amorphous In-Ga-Zn oxide (In:Ga:Zn = 2:1:1), O atom (bonded to 1 In, 1 Ga and 1 Zn; 3.13 Å from the defect) at interstitial H (charge -1; as a hydroxyl; nearest metals Zn at 2.5 Å, Ga at 2.8 Å, In at 2.8 Å, In at 3.0 Å and In at 3.0 Å)
functional: DFT-r2SCAN
remark: not checked against measurements; a learned potential made the glass; it may ionize in a larger cell; metals trap two of the electrons, and in HSE06 such forms are almost never as stable as charge +1; without the cell's charged background, about 0.2 eV higher per unit of positive charge; with the core hole its sign may differ
initial-state chemical shift of the O 1s binding energy from its mean in the defect-free film: -0.27 eV
defect-induced initial-state shift in the O 1s binding energy of the same atom: 0.00 eV

gas-phase dissociative ionization e⁻ + Ir(iPr-amd)(CO) → Ir(iPr-amd)⁺ + CO + 2 e⁻, iPr-amd: N,N'-diisopropylacetamidinato
functional: PBE0-D3(BJ)//ωB97X-D3(BJ)
remark: not checked against measurements
thermochemical reaction threshold ΔE(0 K): 9.12 eV

orthorhombic NbIrSi (Pnma), r²SCAN geometry, b < a < c setting
functional: PBEsol + Boltzmann transport with a constant mean free path
remark: the same calculation in r2SCAN missed its lab check; a component's sign depends on the scattering that is assumed
ordinary low-field Hall coefficient R_H for B ∥ a at 295 K (negative for electrons): 1.78 ×10⁻¹⁰ m³/C
low-field Hall coefficient R_0 for H ∥ b at T = 295 K: 2.19 ×10⁻¹⁰ m³/C
ordinary Hall coefficient R_0 in the low-field limit (T = 295 K, H ∥ c, negative for electrons): -12.1 ×10⁻¹⁰ m³/C
directionally averaged low-field Hall coefficient R_0 at T = 295 K: -2.70 ×10⁻¹⁰ m³/C

wurtzite GaN (P6₃mc), Mg interstitial defect, q = +2, defect density 1×10²⁰ cm⁻³, without phonon-carrier scattering
functional: PBEsol (partly with r2SCAN force constants) + T-matrix and Boltzmann transport
remark: the same calculation in r2SCAN missed its lab check on dopants that give free carriers; the defect's scattering is probably a little low
mean inverse phonon lifetime at 1 THz from defect-induced force-constant changes alone: 0.043 ns⁻¹
mean inverse phonon lifetime at 1.5 THz from defect-induced force-constant changes alone: 0.25 ns⁻¹
mean inverse phonon lifetime at 2 THz from defect-induced force-constant changes alone: 0.96 ns⁻¹
mean inverse phonon lifetime at 3 THz from defect-induced force-constant changes alone: 10 ns⁻¹
mean inverse phonon lifetime at 4 THz from defect-induced force-constant changes alone: 110 ns⁻¹
mean inverse phonon lifetime at 6 THz from defect-induced force-constant changes alone: 110 ns⁻¹

oxygen vacancy near the a-HfO₂/a-Al₂O₃ interface, 0.5 Å from interface 2 in a-HfO₂, coordinated by 1 Al and 3 Hf
functional: DFT-HSE06
remark: one site in one model; not converged with the cell's size; this method missed its lab check
effective correlation energy U_eff at charge state -1: -0.97 eV

gas-phase reaction GeEt4 + HF → GeEt3F + C2H6
functional: ωB97M-V//PBE0-D3(BJ)
298 K reaction enthalpy: -96.7 kJ mol⁻¹
reaction free energy at 298 K and 1 bar: -104 kJ mol⁻¹
reaction free energy at 500 K and 1 bar: -109 kJ mol⁻¹
reaction free energy at 700 K and 1 bar: -114 kJ mol⁻¹

reactant adduct in the vapor-phase protolysis step ScBr₃ + HCOOH → Sc(HCOO)Br₂ + HBr, multiplicity: singlet
functional: r2SCAN-D4//ωB97X-D3(BJ)
remark: not checked against measurements
enthalpy minus the summed enthalpies of the isolated reactants, all at 298 K: -154.0 kJ mol⁻¹

(Mg, Si)-codoped w-AlN with Mg on 16.7% and Si on 16.7% of cation sites, (0001) epitaxial film, -1% biaxial strain, alloy modeled by one Al₃₂Mg₈Si₈N₄₈ SQS
functional: DFT-r2SCAN
remark: the same calculation in r2SCAN+rVV10 missed its lab check
squared thickness-mode coupling factor k_t²: 4.6 %

amorphous InGaZnO4 of low density (5.24 g/cm³), Ga atom (with a share of the trapped electrons; neighbours O at 1.89, 1.97 and 2.03 Å; nearest metal Zn at 2.46 Å; 2.71 Å from the defect) at interstitial H (charge -1; as a hydroxyl; nearest metals In at 2.6 Å, In at 2.6 Å, Ga at 2.7 Å, Ga at 2.8 Å and In at 2.8 Å)
functional: HSE06 on r2SCAN geometries
remark: such values missed their lab check; a learned potential made the glass; metals trap two of the electrons, and in HSE06 such forms are almost never as stable as charge +1
⁷¹Ga C_Q: -32.0 MHz
EFG asymmetry parameter η: 0.44

the gas-phase dissociative ionization e⁻ + GaMe(NH3) → Ga(NH3)⁺ + CH3 + 2 e⁻
functional: PBE0-D3(BJ)//ωB97X-D3(BJ)
remark: not checked against measurements
thermochemical reaction threshold ΔE(0 K): 7.55 eV

monoclinic HfZrO₄ (Pc), interstitial Pt (Ptᵢ) diffusion, an ordered alloy, path: the lowest for long-range travel along one line, charge +2
functional: DFT-r2SCAN
remark: a rival form or path lies close; not checked against measurements
pressure derivative of the migration barrier, dE_m/dP: 4.5 Å³
biaxial strain sensitivity of the activation energy for migration, (001) plane, tension positive: 12 meV/%
dE_m/dε (uniaxial stress ∥ [100], tensile ε > 0): 50 meV/%

isolated neutral Te–W atom pair, most stable electronic state found, E = 0 for the dissociated atoms
functional: scalar-relativistic CCSD(T)
remark: not checked against measurements; lacks spin-orbit coupling, which matters here; less sure, as one determinant describes the pair poorly
interatomic potential energy U(r) at r = 2 Å: 0.108 eV
interatomic potential energy U(r) at r = 2.2 Å: -2.363 eV